Relaxed structures from a DFT study of interstitial Fe at the Frank partial of vacancy type in Si (Fd-3m)

They can include metastable forms and reference structures, such as a clean host or a free molecule. Learned potentials proposed many of the starting structures, and made any amorphous part.

The defect in the dipole's cell (FeSi616, charge +1, net moment 3 μB), relaxed in r2SCAN:
617
Lattice="21.269 -20.057 -2.2998 19.0102 20.057 1.6686 0 0 15.3992" pbc="T T T"
Si 31.864 -7.047 -0.556
Si 34.041 -6.045 -0.589
Si 34.052 -3.65 -0.614
Si 29.594 -3.139 -0.612
Si 36.286 -2.788 -0.622
Si 23.001 -13.382 -0.362
Si 23.03 -11.03 -0.366
Si 29.717 -10.591 -0.448
Si 25.259 -10.157 -0.395
Si 25.291 -7.797 -0.395
Si 20.735 -7.298 -0.357
Si 27.482 -6.794 -0.436
Si 20.725 -4.992 -0.351
Si 27.515 -4.417 -0.425
Si 22.926 -4.216 -0.361
Si 18.588 -1.138 -0.365
Si 18.445 -17.277 -0.339
Si 20.718 -16.522 -0.347
Si 20.745 -14.172 -0.341
Si 16.189 -13.322 -0.303
Si 16.2 -10.96 -0.295
Si 18.482 -10.342 -0.329
Si 18.496 -8.023 -0.336
Si 14.016 -6.886 -0.294
Si 14.031 -4.551 -0.329
Si 16.337 -4.173 -0.343
Si 22.747 -1.937 -0.289
Si 11.756 -9.722 -0.197
Si 11.725 -7.332 -0.165
Si 24.851 -1.108 -0.219
Si 7.361 -6.053 -0.086
Si 24.841 1.161 -0.121
Si 7.394 -3.635 -0.044
Si 9.662 -2.886 -0.048
Si 2.823 -0.38 0.042
Si 7.313 0.441 0.129
Si 27.116 1.382 0.053
Si 9.548 -0.347 0.241
Si 30.735 0.356 1.084
Si 32.971 -0.429 1.194
Si 30.736 -3.883 1.321
Si 32.917 -2.866 1.309
Si 13.175 -1.368 1.278
Si 39.708 -0.379 1.303
Si 37.461 0.396 1.279
Si 30.638 2.895 1.347
Si 30.723 -6.315 1.37
Si 15.452 -1.138 1.435
Si 32.902 3.655 1.361
Si 32.924 6.074 1.405
Si 26.373 -13.253 1.536
Si 26.4 -10.876 1.524
Si 28.579 -9.875 1.484
Si 28.617 -7.485 1.478
Si 24.124 -7.137 1.538
Si 26.316 -3.869 1.523
Si 15.425 1.127 1.532
Si 28.545 7.343 1.478
Si 28.515 9.735 1.514
Si 21.867 -17.286 1.575
Si 24.124 -16.487 1.568
Si 17.322 -14.124 1.613
Si 24.145 -14.124 1.56
Si 19.6 -13.422 1.588
Si 19.625 -11.083 1.59
Si 21.879 -10.315 1.564
Si 15.111 -10.096 1.638
Si 21.897 -7.982 1.563
Si 15.106 -7.752 1.626
Si 17.396 -7.243 1.592
Si 17.414 -4.945 1.582
Si 24.121 -4.81 1.552
Si 19.633 -4.227 1.576
Si 12.964 -3.656 1.594
Si 19.6 -1.92 1.569
Si 21.743 -1.15 1.631
Si 17.533 1.95 1.606
Si 23.87 4.214 1.58
Si 26.247 6.908 1.618
Si 21.802 10.36 1.649
Si 24.082 10.982 1.615
Si 24.096 13.344 1.624
Si 12.837 -10.647 1.71
Si 26.085 -1.579 1.689
Si 21.688 1.151 1.696
Si 17.356 4.228 1.68
Si 12.773 4.425 1.738
Si 26.218 4.578 1.663
Si 19.557 5.009 1.671
Si 19.546 7.314 1.677
Si 14.991 7.81 1.713
Si 21.784 8.041 1.657
Si 15.024 10.17 1.714
Si 17.252 11.045 1.684
Si 17.283 13.397 1.681
Si 19.538 14.188 1.661
Si 19.568 16.538 1.667
Si 21.84 17.293 1.66
Si 8.415 -6.998 1.823
Si 10.658 -6.371 1.786
Si 10.661 -3.952 1.835
Si 23.83 1.92 1.774
Si 12.801 6.803 1.753
Si 10.567 10.604 1.767
Si 3.98 -3.551 1.909
Si 6.25 -2.802 1.898
Si 3.998 2.802 1.943
Si 10.692 3.149 1.932
Si 6.233 3.663 1.934
Si 6.243 6.058 1.909
Si 8.421 7.061 1.877
Si 6.198 -0.388 2.028
Si 27.677 0.141 2.039
Si 3.962 0.409 1.979
Si 10.565 0.683 2.222
Si 29.714 -0.665 2.959
Si 12.602 -0.119 3.145
Si 34.087 0.404 3.143
Si 34.053 -3.65 3.236
Si 29.59 -3.136 3.24
Si 36.287 -2.788 3.227
Si 36.324 -0.394 3.192
Si 31.864 -7.048 3.293
Si 34.041 -6.045 3.261
Si 34.037 2.818 3.272
Si 36.307 3.569 3.261
Si 29.674 3.987 3.307
Si 31.872 7.022 3.347
Si 29.717 -10.591 3.402
Si 27.481 -6.792 3.415
Si 27.511 -4.413 3.429
Si 16.446 -1.903 3.381
Si 29.624 6.406 3.38
Si 18.445 -17.277 3.511
Si 20.717 -16.522 3.503
Si 20.745 -14.172 3.508
Si 23.001 -13.382 3.488
Si 16.188 -13.323 3.546
Si 23.03 -11.03 3.484
Si 18.481 -10.343 3.52
Si 25.259 -10.157 3.455
Si 18.494 -8.025 3.514
Si 25.29 -7.797 3.455
Si 20.734 -7.302 3.493
Si 20.721 -4.996 3.498
Si 14.033 -4.549 3.521
Si 16.338 -4.172 3.507
Si 22.923 -4.226 3.489
Si 18.588 -1.139 3.485
Si 18.529 1.16 3.537
Si 14.218 1.585 3.452
Fe 25.044 3.372 3.533
Si 25.178 7.781 3.549
Si 25.173 10.125 3.534
Si 27.447 10.67 3.459
Si 16.199 -10.961 3.555
Si 14.018 -6.883 3.556
Si 22.733 -1.947 3.561
Si 24.867 -1.195 3.613
Si 20.67 1.931 3.605
Si 27.397 3.663 3.638
Si 13.971 3.87 3.638
Si 20.644 4.231 3.594
Si 16.16 4.823 3.613
Si 22.855 4.967 3.557
Si 16.157 7.149 3.63
Si 22.896 7.266 3.577
Si 18.383 7.998 3.605
Si 18.403 10.331 3.605
Si 13.883 10.889 3.644
Si 20.657 11.101 3.578
Si 13.912 13.266 3.633
Si 20.685 13.44 3.581
Si 16.138 14.138 3.609
Si 22.961 14.143 3.557
Si 16.161 16.502 3.602
Si 18.418 17.301 3.595
Si 11.762 -9.717 3.654
Si 11.729 -7.328 3.686
Si 11.667 7.497 3.69
Si 11.704 9.887 3.685
Si 7.361 -6.053 3.764
Si 7.394 -3.635 3.806
Si 9.663 -2.886 3.802
Si 24.827 1.056 3.763
Si 9.561 6.328 3.8
Si 2.823 -0.38 3.892
Si 0.577 0.394 3.868
Si 27.137 1.372 3.93
Si 7.367 2.878 3.862
Si 9.548 3.896 3.85
Si 7.314 0.441 3.979
Si 9.548 -0.347 4.09
Si 30.739 0.363 4.935
Si 32.973 -0.426 5.043
Si 13.175 -1.368 5.128
Si 37.461 0.396 5.129
Si 30.723 -6.316 5.219
Si 30.737 -3.884 5.169
Si 32.917 -2.864 5.158
Si 39.708 -0.378 5.153
Si 30.623 2.902 5.217
Si 32.893 3.656 5.212
Si 28.579 -9.875 5.333
Si 28.617 -7.484 5.328
Si 15.453 -1.138 5.285
Si 32.923 6.074 5.256
Si 28.557 7.354 5.338
Si 21.866 -17.286 5.425
Si 24.124 -16.487 5.418
Si 24.145 -14.123 5.41
Si 19.599 -13.423 5.438
Si 26.373 -13.252 5.386
Si 19.624 -11.084 5.44
Si 26.4 -10.876 5.374
Si 21.878 -10.316 5.414
Si 21.895 -7.984 5.414
Si 17.396 -7.243 5.442
Si 24.122 -7.141 5.388
Si 17.415 -4.945 5.432
Si 24.117 -4.814 5.405
Si 19.634 -4.227 5.427
Si 26.307 -3.87 5.379
Si 12.965 -3.656 5.444
Si 19.604 -1.919 5.419
Si 15.424 1.127 5.383
Si 28.524 9.743 5.367
Si 17.322 -14.124 5.463
Si 15.11 -10.097 5.488
Si 15.106 -7.752 5.476
Si 21.748 -1.147 5.487
Si 21.689 1.155 5.534
Si 17.532 1.95 5.458
Si 17.353 4.228 5.528
Si 23.958 4.198 5.529
Si 26.3 4.591 5.536
Si 19.552 5.009 5.519
Si 26.265 6.922 5.47
Si 19.545 7.315 5.524
Si 21.783 8.041 5.502
Si 21.801 10.361 5.496
Si 17.252 11.045 5.534
Si 24.082 10.983 5.467
Si 24.096 13.344 5.474
Si 17.283 13.397 5.531
Si 19.538 14.188 5.511
Si 19.568 16.538 5.517
Si 21.84 17.293 5.51
Si 12.837 -10.649 5.561
Si 10.659 -6.37 5.636
Si 26.063 -1.583 5.575
Si 12.773 4.425 5.588
Si 12.801 6.803 5.603
Si 14.991 7.81 5.564
Si 15.024 10.17 5.564
Si 10.567 10.604 5.616
Si 8.415 -6.997 5.673
Si 10.661 -3.951 5.685
Si 6.25 -2.802 5.748
Si 23.839 1.903 5.654
Si 8.42 7.061 5.726
Si 3.98 -3.551 5.759
Si 3.962 0.409 5.829
Si 3.998 2.803 5.793
Si 10.692 3.149 5.782
Si 6.233 3.664 5.784
Si 6.243 6.058 5.759
Si 6.198 -0.388 5.878
Si 27.681 0.105 5.901
Si 10.565 0.682 6.072
Si 29.732 -0.675 6.805
Si 36.324 -0.394 7.042
Si 12.602 -0.119 6.995
Si 34.087 0.404 6.994
Si 31.864 -7.048 7.142
Si 34.041 -6.045 7.11
Si 34.052 -3.65 7.086
Si 29.595 -3.141 7.089
Si 36.286 -2.787 7.077
Si 34.034 2.818 7.122
Si 36.305 3.569 7.11
Si 16.449 -1.902 7.23
Si 29.631 3.97 7.186
Si 29.627 6.39 7.235
Si 31.871 7.019 7.198
Si 23.001 -13.382 7.338
Si 23.03 -11.03 7.334
Si 29.716 -10.591 7.252
Si 25.259 -10.157 7.305
Si 25.29 -7.797 7.306
Si 20.735 -7.299 7.343
Si 27.481 -6.791 7.265
Si 20.725 -4.993 7.349
Si 27.511 -4.412 7.282
Si 22.925 -4.217 7.34
Si 18.591 -1.138 7.335
Si 14.218 1.584 7.303
Si 27.449 10.672 7.31
Si 18.443 -17.277 7.36
Si 20.716 -16.522 7.352
Si 20.745 -14.172 7.358
Si 16.188 -13.323 7.396
Si 16.2 -10.961 7.405
Si 18.482 -10.342 7.37
Si 18.496 -8.024 7.364
Si 14.018 -6.883 7.406
Si 14.033 -4.549 7.371
Si 16.339 -4.171 7.357
Si 22.744 -1.939 7.417
Si 18.539 1.162 7.385
Si 20.643 4.239 7.437
Si 22.856 4.977 7.443
Si 22.89 7.274 7.424
Si 25.178 7.78 7.403
Si 25.175 10.123 7.384
Si 20.657 11.099 7.427
Si 20.685 13.439 7.43
Si 22.961 14.143 7.407
Si 18.418 17.301 7.444
Si 11.762 -9.717 7.504
Si 11.729 -7.329 7.535
Si 24.849 -1.113 7.487
Si 20.681 1.934 7.454
Si 27.335 3.651 7.453
Si 13.971 3.87 7.489
Si 16.16 4.822 7.463
Si 16.158 7.149 7.48
Si 11.666 7.497 7.54
Si 18.384 7.997 7.455
Si 11.704 9.887 7.535
Si 18.404 10.33 7.454
Si 13.883 10.889 7.494
Si 13.911 13.266 7.483
Si 16.138 14.138 7.459
Si 16.161 16.502 7.452
Si 7.361 -6.053 7.614
Si 24.846 1.153 7.598
Si 9.561 6.328 7.65
Si 7.394 -3.634 7.656
Si 9.663 -2.886 7.652
Si 2.823 -0.38 7.741
Si 0.576 0.394 7.717
Si 7.367 2.878 7.712
Si 9.548 3.896 7.7
Si 7.314 0.441 7.829
Si 27.122 1.366 7.763
Si 9.549 -0.347 7.941
Si 30.741 0.361 8.787
Si 32.974 -0.427 8.894
Si 30.739 -3.886 9.021
Si 32.918 -2.864 9.008
Si 13.176 -1.368 8.977
Si 39.708 -0.379 9.003
Si 37.461 0.396 8.979
Si 30.723 -6.316 9.069
Si 15.454 -1.138 9.134
Si 30.629 2.901 9.069
Si 32.895 3.654 9.065
Si 32.924 6.073 9.106
Si 26.372 -13.252 9.236
Si 26.4 -10.875 9.224
Si 28.579 -9.874 9.183
Si 28.616 -7.483 9.178
Si 24.123 -7.137 9.238
Si 26.309 -3.859 9.23
Si 15.427 1.127 9.231
Si 28.558 7.351 9.185
Si 28.524 9.74 9.216
Si 21.866 -17.286 9.274
Si 24.124 -16.487 9.267
Si 17.322 -14.125 9.313
Si 24.145 -14.124 9.26
Si 19.599 -13.422 9.288
Si 19.625 -11.083 9.29
Si 21.879 -10.315 9.264
Si 15.11 -10.097 9.338
Si 21.896 -7.982 9.263
Si 15.106 -7.753 9.325
Si 17.395 -7.244 9.292
Si 17.414 -4.946 9.282
Si 24.12 -4.81 9.255
Si 19.632 -4.229 9.277
Si 12.965 -3.656 9.294
Si 19.599 -1.923 9.271
Si 21.741 -1.152 9.336
Si 17.535 1.949 9.306
Si 26.27 6.901 9.316
Si 21.802 10.361 9.347
Si 24.083 10.982 9.317
Si 24.097 13.344 9.324
Si 12.837 -10.649 9.41
Si 26.064 -1.573 9.416
Si 21.693 1.148 9.386
Si 17.356 4.228 9.376
Si 23.953 4.183 9.352
Si 12.772 4.425 9.438
Si 26.256 4.567 9.36
Si 19.556 5.008 9.369
Si 19.546 7.314 9.375
Si 14.991 7.81 9.413
Si 21.784 8.042 9.356
Si 15.024 10.169 9.413
Si 17.252 11.044 9.384
Si 17.283 13.397 9.38
Si 19.538 14.188 9.36
Si 19.568 16.538 9.366
Si 21.84 17.293 9.359
Si 8.415 -6.998 9.522
Si 10.659 -6.37 9.485
Si 10.661 -3.951 9.535
Si 23.833 1.916 9.491
Si 12.801 6.802 9.452
Si 10.567 10.604 9.466
Si 3.979 -3.55 9.609
Si 6.25 -2.801 9.598
Si 3.998 2.803 9.643
Si 10.692 3.148 9.632
Si 6.233 3.664 9.634
Si 6.243 6.059 9.608
Si 8.42 7.061 9.576
Si 6.198 -0.388 9.728
Si 27.685 0.122 9.744
Si 3.961 0.409 9.678
Si 10.566 0.682 9.922
Si 29.725 -0.674 10.654
Si 12.604 -0.118 10.845
Si 34.088 0.404 10.844
Si 34.053 -3.65 10.936
Si 29.594 -3.139 10.939
Si 36.287 -2.788 10.927
Si 36.324 -0.394 10.893
Si 31.864 -7.049 10.993
Si 34.041 -6.045 10.96
Si 34.035 2.818 10.974
Si 36.305 3.569 10.961
Si 29.628 3.971 11.033
Si 31.871 7.02 11.047
Si 29.717 -10.592 11.101
Si 27.481 -6.789 11.116
Si 27.51 -4.41 11.13
Si 16.446 -1.902 11.081
Si 29.628 6.391 11.083
Si 18.446 -17.277 11.209
Si 20.718 -16.522 11.202
Si 20.745 -14.172 11.208
Si 23.001 -13.381 11.188
Si 16.188 -13.323 11.246
Si 23.03 -11.029 11.184
Si 18.482 -10.342 11.22
Si 25.259 -10.156 11.155
Si 18.495 -8.024 11.214
Si 25.291 -7.796 11.155
Si 20.735 -7.299 11.193
Si 20.725 -4.993 11.199
Si 14.033 -4.549 11.221
Si 16.338 -4.172 11.206
Si 22.925 -4.217 11.189
Si 18.588 -1.137 11.185
Si 18.538 1.162 11.236
Si 14.221 1.584 11.152
Si 25.179 7.771 11.245
Si 25.175 10.117 11.232
Si 27.448 10.67 11.158
Si 16.2 -10.961 11.255
Si 14.018 -6.883 11.256
Si 22.748 -1.938 11.263
Si 24.855 -1.114 11.334
Si 20.679 1.934 11.3
Si 27.327 3.673 11.288
Si 13.971 3.87 11.337
Si 20.648 4.239 11.289
Si 16.159 4.822 11.311
Si 22.863 4.965 11.266
Si 16.157 7.149 11.33
Si 22.89 7.263 11.274
Si 18.383 7.997 11.304
Si 18.403 10.33 11.304
Si 13.883 10.889 11.344
Si 20.656 11.102 11.276
Si 13.912 13.266 11.332
Si 20.684 13.44 11.28
Si 16.139 14.138 11.309
Si 22.961 14.143 11.256
Si 16.161 16.502 11.302
Si 18.418 17.301 11.294
Si 11.761 -9.717 11.353
Si 11.729 -7.329 11.385
Si 24.834 1.151 11.434
Si 11.667 7.497 11.39
Si 11.704 9.887 11.385
Si 7.361 -6.053 11.463
Si 7.394 -3.635 11.505
Si 9.663 -2.886 11.501
Si 9.549 3.896 11.55
Si 9.561 6.327 11.499
Si 2.823 -0.38 11.591
Si 0.576 0.394 11.567
Si 27.11 1.385 11.602
Si 7.368 2.878 11.562
Si 7.314 0.441 11.678
Si 9.548 -0.347 11.79
Si 30.738 0.361 12.634
Si 32.972 -0.427 12.743
Si 13.175 -1.368 12.827
Si 37.461 0.396 12.83
Si 30.724 -6.317 12.919
Si 30.739 -3.886 12.869
Si 32.918 -2.864 12.857
Si 39.708 -0.379 12.853
Si 30.62 2.902 12.917
Si 32.89 3.654 12.915
Si 28.58 -9.876 13.032
Si 28.618 -7.486 13.026
Si 15.452 -1.138 12.985
Si 32.923 6.072 12.955
Si 28.557 7.352 13.032
Si 21.867 -17.286 13.124
Si 24.124 -16.487 13.117
Si 24.145 -14.124 13.109
Si 19.6 -13.422 13.138
Si 26.373 -13.252 13.086
Si 19.625 -11.083 13.14
Si 26.4 -10.876 13.074
Si 21.879 -10.314 13.113
Si 21.897 -7.982 13.113
Si 17.395 -7.244 13.141
Si 24.124 -7.136 13.088
Si 17.414 -4.946 13.132
Si 24.122 -4.808 13.104
Si 19.632 -4.229 13.126
Si 26.31 -3.856 13.08
Si 12.964 -3.656 13.144
Si 19.6 -1.923 13.119
Si 15.428 1.127 13.083
Si 28.524 9.74 13.065
Si 17.323 -14.124 13.162
Si 15.109 -10.098 13.187
Si 15.105 -7.753 13.175
Si 21.742 -1.151 13.182
Si 21.692 1.148 13.233
Si 17.536 1.949 13.157
Si 17.35 4.227 13.226
Si 23.957 4.18 13.176
Si 26.258 4.57 13.212
Si 19.548 5.008 13.211
Si 26.268 6.904 13.165
Si 19.545 7.314 13.225
Si 21.781 8.047 13.196
Si 21.801 10.365 13.195
Si 17.252 11.044 13.234
Si 24.082 10.982 13.162
Si 24.096 13.344 13.172
Si 17.283 13.396 13.231
Si 19.538 14.187 13.21
Si 19.568 16.538 13.217
Si 21.84 17.293 13.209
Si 12.835 -10.65 13.26
Si 10.658 -6.371 13.335
Si 26.065 -1.568 13.264
Si 23.832 1.914 13.334
Si 12.774 4.425 13.288
Si 12.802 6.803 13.302
Si 14.991 7.81 13.263
Si 15.024 10.169 13.263
Si 10.567 10.603 13.316
Si 8.414 -6.997 13.372
Si 10.661 -3.951 13.384
Si 6.25 -2.802 13.447
Si 8.421 7.06 13.426
Si 3.98 -3.551 13.459
Si 3.962 0.409 13.528
Si 3.998 2.802 13.492
Si 10.693 3.149 13.482
Si 6.233 3.663 13.484
Si 6.243 6.058 13.458
Si 6.198 -0.388 13.578
Si 27.683 0.132 13.582
Si 10.565 0.683 13.772
Si 29.72 -0.673 14.5
Si 36.323 -0.394 14.743
Si 12.602 -0.118 14.695
Si 34.086 0.403 14.694
Si 34.04 2.818 14.818
Si 36.309 3.569 14.809
Si 16.446 -1.903 14.93
Si 29.62 3.973 14.883
Si 29.624 6.391 14.93
Si 31.869 7.019 14.896
Si 14.218 1.585 15.001
Si 27.446 10.672 15.006
Si 18.54 1.162 15.088
Si 20.633 4.238 15.136
Si 22.835 4.99 15.051
Si 22.888 7.284 15.122
Si 25.177 7.78 15.089
Si 25.173 10.123 15.08
Si 20.657 11.099 15.128
Si 20.685 13.439 15.131
Si 22.961 14.142 15.106
Si 18.418 17.301 15.144
Si 20.685 1.933 15.15
Si 27.315 3.669 15.151
Si 13.972 3.87 15.189
Si 16.161 4.822 15.164
Si 16.158 7.149 15.18
Si 11.666 7.498 15.24
Si 18.384 7.997 15.155
Si 11.704 9.887 15.235
Si 18.404 10.33 15.154
Si 13.883 10.889 15.194
Si 13.911 13.266 15.183
Si 16.138 14.138 15.159
Si 16.161 16.502 15.152
Si 9.561 6.328 15.349
Si 0.577 0.394 15.417
Si 7.368 2.878 15.412
Si 9.548 3.896 15.4
